{"compound": "non-crystalline In-Ga oxide of metal composition In:Ga = 2:1", "system": "In atom (bonded to 6 O at 2.09 to 2.27 Å), defect-free, melt-quenched sample 5", "method": "r2SCAN", "remark": "such values missed their lab check, which had only other elements; a learned potential made the glass", "quadrupole coupling C_Q of ¹¹⁵In [MHz]": -83, "field-gradient asymmetry η": 0.77}